Calculated properties

- step MoI4* + Si* → MoI3* + SiI* on Si-terminated Mo3Si(110) at a pre-existing Si coverage of 17.7 per nm², 1.35 nm² cell: RPBE//rev-vdW-DF2 (remark: this method puts whole depositions too far uphill; the surface itself rearranges; the search may have missed a lower arrangement of the layer) ΔEr (each adsorbed species calculated separately) -1.52 eV
- clean (-111) facet of m-ZrO2, band of the symmetric N-C stretch of CH3 bonded to N (one mode per cell) at the reacting site after the step SiMe3(NMe2) → SiMe3* + NMe2*, 1.3 nm² cell: r2SCAN+rVV10 (remark: such values missed their lab check in r2SCAN+rVV10; the product may have lower forms) harmonic vibrational frequency 884 cm^-1, harmonic vibrational frequency upon H-to-D isotopic substitution 793 cm^-1
- reactant complex of the gas-phase oxidative addition Ir(C2H4)(acac) + CH3OH → IrH(C2H4)(CH3O)(acac), singlet; acac: acetylacetonate: PW6B95-D3(BJ)//ωB97X-D3(BJ) (remark: not checked against measurements) enthalpy change from the free reactants at 298 K -116.8 kJ mol⁻¹
- one Br atom on free-standing monolayer H-phase WS2 with the closest cross-face pair of S vacancies: RPBE-D3(0) on r2SCAN+rVV10 geometries (remark: r2SCAN+rVV10 missed the one such barrier measured; bonds of the sheet break open; new bonds form within the sheet; an electronic state is unsure; partly strain, at r2SCAN+rVV10's lattice constant) TS energy for crossing the sheet (free-atom reference) 2.61 eV, ETS for penetration relative to ½ Br2 3.73 eV, transmission transition-state energy referenced to the adsorbed atom on the undefected layer 3.33 eV